DFT results

tetragonal Mn3FeRh2 in P4/mmm, #123 by DFT (LDA) → net magnetization 2.13 μB per atom
Ti3C2Ge in P63/mmc, +1.6% biaxial strain in the (0001) plane by DFT-PBEsol → atomic volume 12.3 Å3/atom
orthorhombic Al2STe2 in Imm2, #44 by MGGAC (remark: doubtful) → reciprocal of the direction-averaged inverse hole effective mass 0.748 m0
tetragonal MgSc3Ag2 in P4/mmm, #123 by r2SCAN+SOC → E_f -0.21 eV/atom
Ge3Si2C in P3m1, +2.4% biaxial strain in the (11-20) plane by DFT (LDA) → calculated electronic band gap 0.00 eV
double perovskite Sr2AlTaO6, -1.2% uniaxial strain along [001] by DFT-PBEsol → lowest q = 0 optical phonon frequency ν_opt (minus sign if imaginary) -59.80 cm^-1
tetragonal Fe3Pt2Pd in P4/mmm, #123 by PBEsol+SOC → net magnetization 1.65 μB per atom
trigonal MgLaCuP2 in P3m1, #156 by DFT-HSE06 → E_f -1.06 eV/atom
beta-MnB, +2% biaxial strain in the (100) plane, other dimensions held by TM → net magnetization 0.99 μB per atom [lab value: unstrained MnB (Pnma): saturation moment per atom 0.96 μB (extrapolated to 0 K)]
monoclinic Ba4SnSiSe8 in Pm, #6 by DFT-PBEsol → E_f -1.42 eV/atom
tetragonal Cd4SbAsCl2 in I-4, #82 by DFT-PBEsol → E_f -0.36 eV/atom
orthorhombic Cd2HgZnTe4 in Pmm2, #25 by DFT-r2SCAN → atomic volume 33.5 Å3/atom